DFT results

crystal	case	functional	remark	result
α-cristobalite SiO₂(101) surface with a coverage of 4.9 F/nm²	etch step (*O)SiF3 + CF4(g) → *OCF3 + SiF4(g) (CF4 breaking the last Si-O back bond; once the site has reacted with 2 HF), simulation cell of 1.63 nm²	rev-vdW-DF2//r²SCAN+rVV10	r2SCAN+rVV10 missed its lab check on barriers	E(TS) − E(adsorbed reactants) 3.45 eV; transition-state energy relative to the separated reactants 3.32 eV; transition-state energy relative to the adsorbed products 3.54 eV; overall reaction barrier, taken as the greatest climb from any state to a later one on the energy profile including desorption 3.45 eV
amorphous HfO2 with 6.7 OH per nm²	reaction O-H* + Ru(C6H6)(chd) → O-Ru(chd)(C6H6·H)* (Ru(C6H6)(chd) = (benzene)(1,3-cyclohexadiene)ruthenium), 1.19 nm² cell	r²SCAN+rVV10	this method missed its lab check on barriers; a lower path may exist; one patch of a glass that a learned potential made	ETS − EIS, with the adsorbed state as initial state (IS) 1.90 eV; transition-state energy relative to the separated reactants 0.66 eV
(0001) surface of β-Si₃N₄ terminated by Cl (6.0 nm⁻²) and NH (6.0 nm⁻²)	etch step (*N)2(*NH)SiCl + HF(g) + NH3(g) → (*N)2(*NH)SiF + HCl(g) + NH3(g) (HF replacing Cl, with NH3 as the proton's relay), simulation cell of 1.50 nm²	r²SCAN+rVV10	this method missed its lab check on barriers; a higher saddle may lie on the way; the saddle covers only a later part of the step	E(TS) − E(adsorbed reactants) 0.94 eV; transition-state energy relative to the separated reactants -0.11 eV; overall reaction barrier, taken as the greatest climb from any state to a later one on the energy profile including desorption 1.02 eV
clean vicinal Si(001)-2×1 with rebonded SB steps	reaction SiH4(g) → SiH3* + H* (dissociative adsorption) at the two atoms of the upper terrace's last dimer (bare Si and bare Si), A = 4.73 nm² per surface cell	r²SCAN+rVV10	this method missed its lab check on barriers; the steps were kept buckled, though a level form with spins is lower in some methods	surface reaction barrier from the adsorbed reactant, E_act 0.38 eV; transition-state energy relative to the separated reactants -0.06 eV; reverse activation energy 2.08 eV; overall activation energy, largest rise from any state to a later one 0.38 eV
H-terminated Si(001)-(2×1)	reaction PH3(g) + H* → PH2* + H2(g) (exchange with a surface group; the two bonds swap partners) at a surface Ge atom next to Ge, A = 2.36 nm² per surface cell	ωB97M-V//r²SCAN+rVV10	not checked against measurements	surface reaction barrier from the adsorbed reactant, E_act 2.60 eV; transition-state energy relative to the separated reactants 2.32 eV; barrier for the back reaction of the adsorbed products 2.61 eV; energetic span of the reaction path, desorption included (largest rise from any state to a later one) 2.60 eV
Mo(110) (clean surface)	reaction Ru(EtCp)2 → C14H17Ru* + H* (by C-H scission; Ru(EtCp)2 = bis(ethylcyclopentadienyl)ruthenium), A = 1.12 nm² per cell	rev-vdW-DF2//r²SCAN+rVV10	r2SCAN+rVV10 missed its lab check on barriers; crowded by its periodic images; the adsorbed molecule has a nearly broken bond	ETS − EIS, with the adsorbed state as initial state (IS) 0.32 eV
W(110) (clean surface)	reaction HfCp(NMe2)3 → C11H22HfN3* + H* (by C-H scission; HfCp(NMe2)3 = (cyclopentadienyl)tris(dimethylamido)hafnium) at a full inhibitor layer of ethanol (bound by EtOH → C2H5O* + ½ H2; 6.7 per nm²), less one molecule per cell,, A = 1.48 nm² per cell	rev-vdW-DF2//r²SCAN+rVV10	not checked against measurements; its electronic state is in doubt; the inhibitors move aside, over an unknown barrier; the reference layer relaxed to a lower form	ETS − EIS, with the adsorbed state as initial state (IS) 2.50 eV
clean (2×2)-reconstructed GaN(0001̄) with gallium adatoms	reaction GaCl3(g) → GaCl2* + Cl* (dissociative adsorption; GaCl2 goes to the N rest atom and Cl to the Ga adatom) at an adatom and the nearest rest atom (bare Ga and bare N), A = 1.05 nm² per surface cell	RPBE//r²SCAN+rVV10	r2SCAN+rVV10 missed its lab check on barriers	surface reaction barrier from the adsorbed reactant, E_act 0.23 eV; transition-state energy relative to the separated reactants -2.63 eV; reverse activation energy 0.54 eV
Ge(100)-(2×1):Cl with one Cl on each dimer atom	etch step Cl2(g) → Cl (on its neighbour Ge) + Cl (on the site's own Ge), with the surface's Ge-Ge (the named bond) parted (the first reaction of Cl2 near the Ge-Ge back bond of (*Ge)2GeCl2; once the site has reacted with 1 Cl2), surface area of 1.28 nm² per cell	HSE06-D3(BJ)//r²SCAN+rVV10	r2SCAN+rVV10 missed its lab check on barriers; another bond may react more easily; includes the strain of a crowded layer	forward activation barrier starting from the adsorbed reactant 0.59 eV; transition-state energy relative to the separated reactants 0.35 eV; reverse activation energy 2.45 eV; overall energy barrier (largest energy rise from any state to any later state) 0.59 eV
bare TiN(100)	etch step *NH + HCl(g) → Cl (on 1 Ti) + *NH-H (HCl splitting its H-Cl bond; once the site has reacted with 1 HCl), 1.16 nm² cell	RPBE//r²SCAN+rVV10	not checked against measurements; a barrierless path may exist	forward activation barrier starting from the adsorbed reactant 0.52 eV; transition-state energy relative to the separated reactants 0.40 eV; reverse activation energy 0.55 eV
hydroxylated (111) surface of bixbyite-type In₂O₃, bearing 3.4 bridging OH groups per square nanometre	reaction O-H* + O-ZnEt* → (O)2Zn* + C2H6 (later ligand exchange; following O-H* + ZnEt2 → O-ZnEt* + C2H6; the grafted Zn is bonded to one O and one OH of the surface), A = 1.78 nm² per surface cell	RPBE//r²SCAN+rVV10	r2SCAN+rVV10 missed its lab check on barriers; may be largely strain; the saddle covers only part of the step	activation energy Ea 1.73 eV; barrier for the back reaction of the adsorbed products 0.65 eV
otherwise H-terminated Si(001)-(2×1)	reaction Ge2H6(g) → GeH3* + GeH3* (dissociative adsorption; GeH3 goes to the Si atom and GeH3 to the C atom) at the two atoms of one dimer (bare Si and bare C), A = 2.36 nm² per surface cell	ωB97M-V//r²SCAN+rVV10 with a CCSD(T) cluster correction	r2SCAN+rVV10 missed its lab check on barriers	surface reaction barrier from the adsorbed reactant, E_act 0.66 eV; transition-state energy relative to the separated reactants 0.32 eV; overall activation energy, largest rise from any state to a later one 0.66 eV
Y₂Si₂O₇ with an amorphous structure	reaction Si-O + H2O → Si-OH + H-O of one molecule with one Si-O bond, reaction at the bond whose TS lies lowest of those examined	r²SCAN on r²SCAN+rVV10 geometries	barely checked against measurements; a learned potential made the glass; probably about 0.2 eV too low, to judge by coupled cluster on molecules; the search is unsure in glasses with a metal; the molecule may have easier ways to react; the attacked bond doesn't fully break; a higher saddle may lie on the way; includes the molecule's move from another atom, where it may react more easily	activation energy Ea from the lowest-energy pre-reaction state at the bond 1.05 eV